Calculated properties

compound; system; functional; remark; stable charge state at the a-In3GaZn2O8 VBM [e]; charge state of lowest formation energy at the conduction band minimum of amorphous In3GaZn2O8 [e]
complex of one indium vacancy and 3 hydrogen atoms near the a-HfO2/a-In3GaZn2O8 interface; depth in a-In3GaZn2O8 = 3.2 Å, relative to interface 1; HSE06 hybrid DFT; "one site in one model; shallow levels aren't counted"; 2; 0.00